Simulation summary

compound & space group & system & lab value & theory & remark & result \\
\hline
TiNb2Si2 & P4/mbm & (100) surface, 10.0 Å film & - & vdW-DF2 & - & mean density of states in a window of roughly ±0.2 eV centred on E_F 0.868 states/eV per atom \\
V₂PdAu₅ & I4/mmm & - & - & HSE06 hybrid DFT & - & computed energy band gap 0.0 eV \\
ordered SnS₁.₅Te₀.₅ & P1 & neutral O interstitial, 24-atom simulation cell & - & r2SCAN+rVV10 & - & mean density of states in a window of roughly ±0.4 eV centred on E_F 0.151 states/eV per atom \\
Au₂Ag₈In(0 0 1) surface & C2/m & 18.7 Å thick layer & - & DFT (PBEsol) & - & WF 4.4 eV \\
Sc2Sb & P4/nmm & - & a = 4.205, c = 7.79 Å (Cu2Sb type) & r2SCAN meta-GGA & - & unit-cell parameter a 4.219 Å; length of lattice vector c 7.810 Å; calculated density 5.058 g cm⁻³; average distance from each atom to its closest neighbor 2.953 Å; shortest interatomic distance d_min 2.939 Å \\
Na₂GeSe₃ & P2₁/c & - & - & r2SCAN meta-GGA & - & E_form -0.9 eV/atom \\
ScTiGe4 & Amm2 & - & - & DFT (PBEsol) & without LO-TO splitting & highest optical phonon frequency at Γ 284 cm^-1 \\
NbRhSb & F-43m & (110) surface, 6.5 Å film & - & DFT (PBEsol) & - & mean density of states in a window of roughly ±0.2 eV centred on E_F 0.562 states/eV per atom; largest on-site spin moment 0.000 μB \\